First-principles data

* amorphous InGaZnO4 quenched at 270 K/ps, Ga atom (bonded to 4 O; to 5 O without the defect; 2.10 Å from the defect) at an O vacancy (charge +2; the missing O was bonded to 1 In and 2 Ga; nearest metals Ga at 2.1 Å, In at 2.2 Å, Ga at 2.4 Å, Zn at 3.0 Å and Ga at 3.0 Å): r²SCAN (remark: such values missed their lab check; a learned potential made the glass; includes a lasting rearrangement of the glass) quadrupole coupling C_Q of ⁷¹Ga -17.1 MHz, field-gradient asymmetry η 0.47